First-principles data

Task: estimate the anisotropic Eliashberg theory in r2SCAN result for Co1 Ge2 (Fm-3m).
Answer: superconducting transition temperature from anisotropic Eliashberg theory in r2SCAN, including any correction for spin-orbit coupling 2.2 K

Q: What does anisotropic Eliashberg theory in r2SCAN give for N3 Sc3 Zr1 (I-43m)?
A: The superconducting transition temperature from anisotropic Eliashberg theory in r2SCAN, including any correction for spin-orbit coupling is 0.0 K.

Q: What does anisotropic Eliashberg theory in r2SCAN give for Ho2 Ni1 Si1 (P2$_1$/m)?
A: The superconducting transition temperature from anisotropic Eliashberg theory in r2SCAN, including any correction for spin-orbit coupling is 0.0 K.

Task: estimate the anisotropic Eliashberg theory in r2SCAN result for Ti2GaGe3 (Amm2).
Answer: superconducting transition temperature from anisotropic Eliashberg theory in r2SCAN, including any correction for spin-orbit coupling 0.0 K

Task: estimate the anisotropic Eliashberg theory in r2SCAN result for N4 Sc1 Zr3 (R-3m) (spin-orbit: if heavy).
Answer: superconducting transition temperature from anisotropic Eliashberg theory in r2SCAN, including any correction for spin-orbit coupling 10.0 K

Q: What does anisotropic Eliashberg theory in r2SCAN give for Li3La2Ni2 (Cmmm)?
A: The superconducting transition temperature from anisotropic Eliashberg theory in r2SCAN, including any correction for spin-orbit coupling is 2.3 K.

Q: What does anisotropic Eliashberg theory in r2SCAN give for P3 Pd1 (Im-3)?
A: The superconducting transition temperature from anisotropic Eliashberg theory in r2SCAN, including any correction for spin-orbit coupling is 7.7 K.

Task: estimate the anisotropic Eliashberg theory in r2SCAN result for KSrNb2O6 (P4/mmm).
Answer: superconducting transition temperature from anisotropic Eliashberg theory in r2SCAN, including any correction for spin-orbit coupling 0.0 K

Q: What does anisotropic Eliashberg theory in r2SCAN give for MnP-type RhSi?
A: The superconducting transition temperature from anisotropic Eliashberg theory in r2SCAN, including any correction for spin-orbit coupling is 0.1 K.

Task: estimate the anisotropic Eliashberg theory in r2SCAN result for B2 Mg2 Rh5 Si1 (P4/mbm).
Answer: superconducting transition temperature from anisotropic Eliashberg theory in r2SCAN, including any correction for spin-orbit coupling 0.0 K

Task: estimate the anisotropic Eliashberg theory in r2SCAN result for N2 V3 (R-3c).
Answer: superconducting transition temperature from anisotropic Eliashberg theory in r2SCAN, including any correction for spin-orbit coupling 10.1 K

Q: What does anisotropic Eliashberg theory in r2SCAN give for C1 Ca1 Ru2 Si1 (Cmcm)?
A: The superconducting transition temperature from anisotropic Eliashberg theory in r2SCAN, including any correction for spin-orbit coupling is 9.1 K.

Task: estimate the anisotropic Eliashberg theory in r2SCAN result for In3 S4 (C2/m).
Answer: superconducting transition temperature from anisotropic Eliashberg theory in r2SCAN, including any correction for spin-orbit coupling 3.0 K

Task: estimate the anisotropic Eliashberg theory in r2SCAN result for Ca1 In1 (I4/mmm).
Answer: superconducting transition temperature from anisotropic Eliashberg theory in r2SCAN, including any correction for spin-orbit coupling 0.0 K

Q: What does anisotropic Eliashberg theory in r2SCAN give for SrAg (Cmcm) (spin-orbit: if heavy)?
A: The superconducting transition temperature from anisotropic Eliashberg theory in r2SCAN, including any correction for spin-orbit coupling is 0.0 K.

Task: estimate the anisotropic Eliashberg theory in r2SCAN result for La2 Rh1 Zn16 (R3m).
Answer: superconducting transition temperature from anisotropic Eliashberg theory in r2SCAN, including any correction for spin-orbit coupling 1.2 K

Q: What does anisotropic Eliashberg theory in r2SCAN give for C3 V2 Zr2 (C2/m)?
A: The superconducting transition temperature from anisotropic Eliashberg theory in r2SCAN, including any correction for spin-orbit coupling is 0.7 K.

Task: estimate the anisotropic Eliashberg theory in r2SCAN result for Sc2Ti2N3 (R-3m) (spin-orbit: if heavy).
Answer: superconducting transition temperature from anisotropic Eliashberg theory in r2SCAN, including any correction for spin-orbit coupling 0.2 K

Q: What does anisotropic Eliashberg theory in r2SCAN give for Ba4 Ca1 Mg3 (Pmmm)?
A: The superconducting transition temperature from anisotropic Eliashberg theory in r2SCAN, including any correction for spin-orbit coupling is 0.1 K.

Task: estimate the anisotropic Eliashberg theory in r2SCAN result for Cu8 Ni4 Sr1 (I4/mmm).
Answer: superconducting transition temperature from anisotropic Eliashberg theory in r2SCAN, including any correction for spin-orbit coupling 0.0 K

Q: What does anisotropic Eliashberg theory in r2SCAN give for Ni1 Si2 Tm1 (Cmcm)?
A: The superconducting transition temperature from anisotropic Eliashberg theory in r2SCAN, including any correction for spin-orbit coupling is 0.3 K.

Q: What does anisotropic Eliashberg theory in r2SCAN give for Rh2 Zn3 (P4/m)?
A: The superconducting transition temperature from anisotropic Eliashberg theory in r2SCAN, including any correction for spin-orbit coupling is 0.0 K.

Q: What does anisotropic Eliashberg theory in r2SCAN give for Ag3 Ba4 Li1 (Pmm2)?
A: The superconducting transition temperature from anisotropic Eliashberg theory in r2SCAN, including any correction for spin-orbit coupling is 0.0 K.

Q: What does anisotropic Eliashberg theory in r2SCAN give for C1 N1 Zr2 (R-3m)?
A: The superconducting transition temperature from anisotropic Eliashberg theory in r2SCAN, including any correction for spin-orbit coupling is 2.5 K.

Q: What does anisotropic Eliashberg theory in r2SCAN give for N6 Sc8 Zr1 (R-3)?
A: The superconducting transition temperature from anisotropic Eliashberg theory in r2SCAN, including any correction for spin-orbit coupling is 0.0 K.

Task: estimate the anisotropic Eliashberg theory in r2SCAN result for N1 O1 Ti3 (Imm2) (spin-orbit: if heavy).
Answer: superconducting transition temperature from anisotropic Eliashberg theory in r2SCAN, including any correction for spin-orbit coupling 6.7 K

Task: estimate the anisotropic Eliashberg theory in r2SCAN result for Ca2 La1 Rh1 (Cmcm).
Answer: superconducting transition temperature from anisotropic Eliashberg theory in r2SCAN, including any correction for spin-orbit coupling 0.0 K

Q: What does anisotropic Eliashberg theory in r2SCAN give for ordered Zr$_{0.125}$Ti$_{0.875}$N (Fm-3m)?
A: The superconducting transition temperature from anisotropic Eliashberg theory in r2SCAN, including any correction for spin-orbit coupling is 13.8 K.

Q: What does anisotropic Eliashberg theory in r2SCAN give for Al?
A: The superconducting transition temperature from anisotropic Eliashberg theory in r2SCAN, including any correction for spin-orbit coupling is 0.4 K.

Q: What does anisotropic Eliashberg theory in r2SCAN give for ε-Ni$_3$N?
A: The superconducting transition temperature from anisotropic Eliashberg theory in r2SCAN, including any correction for spin-orbit coupling is 0.0 K.

Task: estimate the anisotropic Eliashberg theory in r2SCAN result for BaNi2P3 (Cmcm).
Answer: superconducting transition temperature from anisotropic Eliashberg theory in r2SCAN, including any correction for spin-orbit coupling 0.1 K

Q: What does anisotropic Eliashberg theory in r2SCAN give for CsCl-type LaIn (Pm-3m)?
A: The superconducting transition temperature from anisotropic Eliashberg theory in r2SCAN, including any correction for spin-orbit coupling is 0.0 K.